Calculated properties

Formula & Space group & System & Functional & Result \\
\hline
CuAg$_3$Br$_4$ & P-43m & - & AM05 & mean electron mass 0.20 electron masses \\
Sc$_2$ZrAs$_2$Se$_2$ & Pmmm & neutral interstitial selenium, 28-atom cell & PBEsol & density of states within about 0.4 eV of the Fermi level 0.296 states/eV per atom \\
HfZr & P-6m2 & neutral zirconium vacancy, 36-atom cell & PBE & density of states within about 0.4 eV of the Fermi level 1.026 states/eV per atom \\
GeCrTe3 & - & neutral Te-on-Cr antisite in a sheet, 30-atom cell & PBEsol & height between the outermost atoms 3.706 Å; mean outward shift of the defect site's first shell of neighbours 0.267 Å; largest shift of a host atom 0.276 Å \\
HfNb$_3$C$_4$ & R-3m & - & r²SCAN & density of states within about 0.4 eV of the Fermi level 0.315 states/eV per atom \\
hafnium(IV) oxide & Pca2$_1$ & neutral oxygen vacancy (3-fold site), 24-atom cell, Hf-rich & PET-OMAD-S (machine-learned potential) & defect formation energy 1.77 eV \\
TiVO$_4$ & Cmmm & substitutional chromium impurity at the vanadium site, 1 in 4 & PBEsol & density of states within about 0.4 eV of the Fermi level 0.357 states/eV per atom; spin polarisation near the Fermi level 83.96 %; net spin moment of the cell 4.998 μB; largest spin moment on one atom 2.494 μB \\
Rb2KScH6 & Fm-3m & - & PET-MAD-S 1.6 (machine-learned potential) & longitudinal speed of sound in a polycrystal 4.271 km/s; transverse speed of sound in a polycrystal 2.662 km/s; elastic Debye temperature 330.3 K \\